Computed values

Crystal & Space group & System & Theory & Remark & Result \\
\hline
dissociative ionization of gas-phase VCl₃I by electron impact to give VCl₂I⁺ + Cl + 2e⁻ & - & - & CCSD(T)//ωB97X-D3(BJ) & not checked against measurements; some of this molecule's thresholds have a large triples correction & reaction threshold energy from thermochemistry at 0 K 11.96 eV \\
bare Mo(110) & - & ordered monolayer of the thiol C11H22S (R-SH → RS* + ½ H2, R = undec-10-enyl) & BEEF-vdW on rev-vdW-DF2 geometries & not checked against measurements; a small difference, which magnifies errors & grafting energy per additional molecule between grafting densities of 3.58 and 4.09 nm⁻² (negative = favourable) -2.3 eV; grafting energy per additional molecule between grafting densities of 4.09 and 4.77 nm⁻² (negative = favourable) -2.7 eV \\
cleavage of bromine from surface-bound Al(CH₃)Br₂, with Al(CH₃)Br and Br both staying adsorbed, on Al₃Ti(110) terminated by aluminum & - & - & optB88-vdW//rev-vdW-DF2 & the same calculation in rev-vdW-DF2 missed its lab check; the top lies below the separated reactants or products & activation energy from the adsorbed reactant 0.13 eV; apparent activation barrier, referenced to the gas-phase reactant -1.72 eV \\
amorphous In-Ga-Zn oxide (In:Ga:Zn = 2:1:1) & - & In atom (neighbours O at 2.11, 2.13, 2.14, 2.21 and 2.27 Å; nearest metal Ga at 3.29 Å; 4.88 Å from the defect) at an O vacancy (charge +1; the missing O was bonded to 4 In; nearest metals In at 1.9 Å, In at 2.3 Å, In at 2.5 Å, In at 2.7 Å and In at 3.6 Å) & r2SCAN & a learned potential made the glass; this form is never the stable one in HSE06 & Ns↑ − Ns↓ in the atom's PAW sphere 0.002 electrons; p-projected spin density integrated over the atomic PAW sphere 0.001 electrons; d-orbital spin population in the atom's PAW sphere 0.001 electrons \\
the reactant complex of the gas-phase abstraction AlH(CH3)2 + CH3 → Al(CH3)2 + CH4 & - & doublet & ωB97X-D3(BJ) & - & Al–H separation for the bond that undergoes scission in the reaction 1.60 Å; Mayer bond order for the aluminum–hydrogen bond that undergoes cleavage in the reaction 0.94; C-H internuclear distance for the bond formed in going from reactants to products 3.03 Å; Mayer bond order of the C–H bond formed in the reaction 0.00 \\
alpha-quartz SiO₂ & - & lithium interstitial defect, μ_tot(q = +1) = 0 μB, μ_tot(q = 0) = 1 μB & HISS & one charge is never the lowest (negative U); such values missed their lab check & E_opt (vertical), electron photoionization to the conduction band from charge 0 3.95 eV; vertical emission energy for recombination of a valence band hole with the defect in charge state 0 5.03 eV \\
Ru & P6₃/mmc & freestanding (0001) thin film (t = 2.99 nm), 14 ML, T = 300 K, I ∥ [11̄00] & RPBE on rescaled r2SCAN geometries & not checked against measurements & width-normalized ballistic conductance at ΔEF = -0.2 eV 55.2 G₀/nm; width-normalized ballistic conductance at ΔEF = -0.1 eV 54.6 G₀/nm; width-normalized ballistic conductance at ΔEF = +0.1 eV 57.0 G₀/nm; width-normalized ballistic conductance at ΔEF = +0.2 eV 56.5 G₀/nm \\
amorphous HfO2 with 6.7 OH per nm² & - & Mo(C6H6)2 adsorbed, 1.19 nm² cell & r2SCAN+rVV10 & one patch of a glass that a learned potential made & adsorption-induced change in cell dipole moment, positive with the positive end outward 0.08 e Å; ZPE correction to E_ads 0.03 eV; harmonic entropy change of adsorption, ΔS_ads(250 °C, 1 bar) -163 J/(mol K) \\
a-InGaZnO₄ (cooling rate 3 K/ps) & - & Ga atom (bonded to 4 O at 1.85 to 1.93 Å), defect-free, melt-quenched sample 2 & r2SCAN & such values missed their lab check; a learned potential made the glass & ⁷¹Ga quadrupolar coupling constant C_Q 33.3 MHz; quadrupole asymmetry parameter η 0.28 \\
non-crystalline Al₂O₃ with 7.2 surface OH groups per square nanometer & - & reaction SiHCl3 → SiHCl2* + Cl*, 1.11 nm² surface unit cell & rev-vdW-DF2//r2SCAN+rVV10 & r2SCAN+rVV10 missed its lab check on barriers; includes a surface proton's move; one patch of a glass that a learned potential made; other bonds change too; the slab has a lower form & ΔE‡ (from the adsorbed state) 0.26 eV \\
reaction TaCl₅(g) + SiHCl₃(g) → Ta(SiCl₃)Cl₄(g) + HCl(g) & - & - & transition-state theory with Eckart tunneling on CCSD(T)//ωB97X-D3(BJ) & not checked against measurements; its basis overbinds saddles with such heavy atoms, so the barrier is probably too low & log10 k at 100 °C (high-pressure limit, k in cm³ molecule⁻¹ s⁻¹) -36.7; log10 k at 200 °C (high-pressure limit, k in cm³ molecule⁻¹ s⁻¹) -32.2; log10 k at 300 °C (high-pressure limit, k in cm³ molecule⁻¹ s⁻¹) -29.1; log10 k at 400 °C (high-pressure limit, k in cm³ molecule⁻¹ s⁻¹) -27.0 \\
Lu₅Ni₂In₄ & Pbam & r2SCAN-relaxed structure, c < a < b & PBEsol & - & specific Sharvin conductance, (001) plane 0.468 ×10¹⁵ S/m²; specific Sharvin conductance, (100) plane 0.290 ×10¹⁵ S/m²; specific Sharvin conductance, (010) plane 0.217 ×10¹⁵ S/m²; specific Sharvin conductance, (110) plane 0.282 ×10¹⁵ S/m²; specific Sharvin conductance, (101) plane 0.473 ×10¹⁵ S/m²; specific Sharvin conductance, (011) plane 0.468 ×10¹⁵ S/m² \\
4H-SiC & - & magnesium–oxygen defect pair (Mg(Si)–Oᵢ), 4H host, C1-symmetric defect of net charge -2 & PBEsol at r2SCAN's lattice & - & oxygen–carbon bond distance in the defect center 1.406 Å \\
gas-phase reaction H2O → OH + H & - & - & r2SCAN-D4//PBE0-D3(BJ) & not checked against measurements & reaction enthalpy ΔrH at T = 298 K 478.9 kJ/mol \\
gaseous IrO2I⁺ & - & doublet, cation of: iododioxoiridium & ωB97X-D3(BJ) & - & vibrational wavenumber in the harmonic approximation (mode 1 out of 6, lowest first) 146 cm⁻¹; vibrational wavenumber in the harmonic approximation (mode 2 out of 6, lowest first) 198 cm⁻¹; vibrational wavenumber in the harmonic approximation (mode 3 out of 6, lowest first) 231 cm⁻¹; vibrational wavenumber in the harmonic approximation (mode 4 out of 6, lowest first) 279 cm⁻¹; vibrational wavenumber in the harmonic approximation (mode 5 out of 6, lowest first) 1066 cm⁻¹; vibrational wavenumber in the harmonic approximation (mode 6 out of 6, lowest first) 1125 cm⁻¹ \\
clean tungsten (110) surface & - & HfCl4 adsorbed on a full inhibitor layer of iodoethane (bound by EtI → C2H4* + I* + ½ H2; 2.7 per nm²), 1.48 nm² surface unit cell & transition-state theory on rev-vdW-DF2//r2SCAN+rVV10 & not checked against measurements; with estimated vibrations & log10 of the molecular desorption rate constant in s⁻¹ at 150 °C 12.4 \\
amorphous Si₃N₄ surface with 4.3 NH₂ nm⁻² and 4.3 NH nm⁻² & - & reaction N-H* + SiH2(NEt2)2 → N-SiH(NEt2)2* + H2 (SiH2(NEt2)2 = bis(diethylamino)silane), 2.33 nm² surface unit cell & optB88-vdW//r2SCAN+rVV10 & not checked against measurements; its edge-sharing tetrahedra may be unusually reactive; one patch of a glass that a learned potential made; the slab has a lower form & reaction energy before product desorption, relative to the separated reactants -1.11 eV; reaction energy from the separated reactants to the separated products -0.99 eV; reaction energy from the separated reactants to the separated products, with the surface annealed -1.53 eV; gaseous product desorption energy 0.12 eV \\
monoclinic P21/c HfO₂ doped with 6.25% Ce on the cation sites & - & coherent with the (111) plane of the polar phase at +2% biaxial strain, in its own most stable orientation, one SQS supercell (Hf₃₀Ce₂O₆₄) & PBEsol & not checked against measurements & smallest of the three pseudocubic lattice parameters 4.959 Å; intermediate axis length of the pseudocubic unit cell 5.115 Å; pseudocubic long-axis length 5.325 Å \\
MoCl₂Br → MoClBr + Cl (gas phase) & - & - & B2GP-PLYP-D3(BJ)//ωB97X-D3(BJ) & not checked against measurements & BDE(0 K) 3.99 eV \\
2×1-reconstructed Si(001), otherwise H-terminated & - & reaction SiH2CH3* + H* → SiH2* + CH4(g) (elimination from an adsorbed fragment; the group's CH3 leaves with the other site's H) at the two atoms of one dimer (Si-SiH2CH3 and Si-H), surface cell area 2.36 nm² & HSE06-D3(BJ)//r2SCAN+rVV10 & not checked against measurements; the path's product lies well above the lowest & reaction energy with products at infinite separation 2.28 eV; reaction energy with products still adsorbed 2.15 eV; ΔE_des of the gaseous product 0.13 eV \\
amorphous Y2Si2O7 & - & reaction Si-O + H2O → Si-OH + H-O of one molecule with one Si-O bond, at one 1.62 Å bond picked for a low transition state, with the attacked Si bonded to 4 O, and the leaving O to 1 Si and 2 Y at angles of 94° and 126° to the bond & rev-vdW-DF2 on r2SCAN+rVV10 geometries & barely checked against measurements; a learned potential made the glass; other bonds change too; probably about 0.2 eV too low, to judge by coupled cluster on molecules; the search is unsure in glasses with a metal; includes the molecule's move from another atom, where it may react more easily; the attacked bond doesn't fully break & barrier height from the molecule's lowest-energy configuration adjacent to the bond 1.25 eV \\
aqueous species Co(NH₃)₂(H₂O)₄²⁺ & - & octahedral, spin multiplicity 4 & ωB97M-V/SMD//B3LYP-D4 with 12 explicit outer waters & - & total IAO charge on the outer water molecules 0.43 e \\
wurtzite AlN & - & (0001) film at +2% biaxial strain & r2SCAN+rVV10 & not checked against measurements & lattice parameter a 3.166 Å; unit-cell dimension along the c axis 4.914 Å \\
ordered Hf₀.₅Zr₀.₅O₂ & Pc & zinc-on-hafnium substitution, polar orthorhombic phase, Hf and Zr in alternate (001) planes, charge -2, atom: O with 2 Zr at 2.07 to 2.20 Å, 1 Hf at 2.13 Å and 1 Zn at 2.42 Å, 2.4 Å from the defect & r2SCAN ΔSCF & such values missed their lab check & oxygen 1s core-electron binding energy minus its value at the same site in the defect-free lattice -0.86 eV; ΔEB(O 1s) relative to the perfect-crystal O site average -0.64 eV; initial-state term of ΔEB(O 1s) (defective minus perfect crystal, same site) -0.76 eV; screening contribution to the O 1s binding-energy shift with respect to the corresponding site in the pristine crystal -0.10 eV \\